## N2H4 adsorbate on a fluorinated m-ZrO2(-111) slab, 18.0 F atoms/nm², coverage 0.75 per nm², intact
r2SCAN+rVV10 results
remark: the surface is metastable, as it has a lower form; a bond of the surface opens
d_min(N_ads-Zr_surf): 2.38 angstrom
min. d(H···F), H-bond with the adsorbed molecule's N-H as the donor: 1.95 angstrom
largest N-N bond length change upon adsorption: 0.016 angstrom
largest change in d(N–H) from the free to the adsorbed molecule: 0.008 angstrom